Simulation summary

InGaZnO4 (amorphous, quench rate = 3 K/ps), Zn atom (bonded to 4 O; 3.98 Å from the defect) at interstitial H (charge -1; as H on metal; nearest metals In at 1.8 Å, Zn at 1.9 Å, Zn at 2.1 Å, Zn at 2.3 Å and In at 3.2 Å); r²SCAN (remark: such values missed their lab check; a learned potential made the glass; usually not the lowest form at this charge; includes a lasting rearrangement of the glass); ⁶⁷Zn quadrupole coupling constant (C_Q): 13.8 MHz; η (EFG): 0.84